- UNi₂B₂C (#139): r2SCAN formation energy -0.4 eV/atom
- SrCuScTe₂S(001) slab (#63), top layer a half-occupied layer of SrCuS, then Te, from the bulk band edges: HSE06 electron affinity 3.3 eV
- Y2TeSe2 (Immm), Y vacancy: r²SCAN+rVV10 with HSE06 band edges transition level above valence band (+3/+2) 0.27 eV, transition level below conduction band (+3/+2) 1.87 eV, transition level above valence band (+2/+1) 0.30 eV, transition level below conduction band (+2/+1) 1.84 eV, transition level above valence band (+1/-2) 0.74 eV, transition level below conduction band (+1/-2) 1.40 eV
- Sr6Sc2Al4O15 (C2), Sr vacancy, site 4c at 0.16 0.55 0.97, in the growth that favours it most: r²SCAN with HSE06 band edges formation energy with Fermi level at valence band top (charge +2) 3.17 eV, formation energy with Fermi level at valence band top (charge +1) 4.23 eV, formation energy with Fermi level at valence band top (charge 0) 4.24 eV, formation energy with Fermi level at valence band top (charge -1) 5.54 eV, formation energy with Fermi level at valence band top (charge -2) 6.46 eV
- Al₈SbAs₇ (#216), interstitial Al diffusion, ion charge: 3, path: the easiest: HSE06 on a learned potential's paths migration barrier 1.19 eV
- h-BN (P63/mmc), interstitial N: HSE06 zero phonon line (electron capture at charge 0) 3.51 eV, relaxation energy (electron capture at charge 0) 1.39 eV, emission peak if radiative (electron capture at charge 0) 2.12 eV, emission width at 300 K (electron capture at charge 0) 0.82 eV
- Sr6GaN5 (P63/mcm), neutral Sr vacancy, Sr-rich: r2SCAN formation energy 4.1 eV
- Sc₄N₃(101̄1) slab (#166), top layer Sc, then N, Sc, Sc, N and N: r2SCAN work function 3.0 eV
- PdHfF6 (R-3), (0001) surface, ending in half a plane of Pd over 3 F: r2SCAN surface energy 0.5 J/m2
- orthorhombic yttrium tungstate, Oᵢ defect: r²SCAN with HSE06 band edges unpaired electrons (charge +1) 1, unpaired electrons (charge 0) 0.00, unpaired electrons (charge -1) 1, unpaired electrons (charge -2) 0.00
- AgCu₂PS₄ (#31), Mg_Cu defect: r²SCAN with HSE06 band edges (remark: further charges may be stable) emission width at 300 K (hole capture at charge -1) 0.41 eV
- Mg₂CdO₃ (#164), self-localized electron: r2SCAN (remark: no self-trapped carrier was found) trapping energy 0.00 eV